Calculated properties

initially clean α-Al₂O₃(0001) slab in which 7.3 oxygen atoms per nm² have each been exchanged for 2 F, surface unit cell of 1.37 nm²
functional: r2SCAN+rVV10
remark: a rebuilt layer, which a real surface needn't reach
pre-modification mean Bader charge of surface Al that becomes bonded to 1 added F: 2.60 e
average Bader charge on surface Al atoms with 1 added F, after surface modification: 2.60 e
mean Al–O back-bond length before modification, for back bonds that stay intact, surface Al bonded to 1 of the added F: 1.902 Å
mean bond distance from surface Al carrying 1 added F to its back-bonded O neighbors, intact bonds, after modification: 1.896 Å

rearranged surface-fluorinated m-HfO₂(-111) slab bearing F, with a further 2 F substituted for each of 4.6 O atoms per nm², surface unit cell of 1.31 nm²
functional: r2SCAN+rVV10
remark: a rebuilt layer, which a real surface needn't reach
initial mean Bader charge on lifted surface Hf with 3 bonds to added F: 2.81 e
average Bader charge after modification on lifted surface Hf bonded to 3 added F: 2.91 e
mean length of the intact back bonds to F before the modification (lifted surface Hf bonded to 3 F of the added atoms): 2.138 Å
mean length of the intact back bonds to F after the modification (lifted surface Hf bonded to 3 F of the added atoms): 2.095 Å